Calculated properties

With r²SCAN, we obtain for Ac2NTeI (C2/m) a Te–neighbour distance averaged over the 5 closest atoms of 3.374 Å.